Within rev-vdW-DF2, K4Cu2AsSb (Amm2) (uniaxially strained by -1% along [100]) is found to have a calculated minimum direct band gap of 1.179 eV.
Within PBEsol, K2SrCd2Te4 (C2/m) (-1.6% isotropic strain within the (010) plane) is found to have a calculated minimum direct band gap of 1.166 eV.
Bi3SbSeTe5 (R3m) (under 0.5 GPa pressure) was studied in r2SCAN, where its calculated minimum direct band gap equals 0.541 eV.
GaAlBSb3 (Cm) was studied in HSE06, where its calculated minimum direct band gap equals 0.984 eV, its directionally averaged hole effective mass (harmonic mean) equals 0.147 m_0, its G_H equals 44.25 GPa, its VRH Young's modulus equals 108.8 GPa, its VRH Poisson's ratio equals 0.229 and its Vickers hardness predicted by an empirical model equals 6.682 GPa.
Sc5CuSe6S2 (R3m) (+1% isotropic strain within the (0001) plane) was studied in GLLB-SC, where its calculated minimum direct band gap equals 2.116 eV.
Within HSE06, Pb4SnS5 (R-3m) (+6.75% shear strain between [11-20] and [1-100]) is found to have a calculated minimum direct band gap of 0.494 eV.
Rb2SrZn2S4 (C2/m) was studied in HSE06, where its calculated minimum direct band gap equals 3.402 eV.
RbLiGeF6 (P312) was studied in WC, where its calculated minimum direct band gap equals 6.287 eV.
Hf3ZrNi4Ga2Sb2 (C2) was studied in HSE06, where its calculated minimum direct band gap equals 0.639 eV.
Within MGGAC, SeBr3 (Cm) (under 3 GPa pressure) is found to have a calculated minimum direct band gap of 1.904 eV.
As measured, Zn2GeO4 (R-3) at ambient pressure has a band gap of 4.68 eV. Within HSE06, zinc orthogermanate (Zn2GeO4) (I-42d) (under 2.5 GPa pressure) is found to have a calculated minimum direct band gap of 3.940 eV.
CsMg2Cd2As3 (Pmmm) was studied in rMGGAC, where its calculated minimum direct band gap equals 1.649 eV.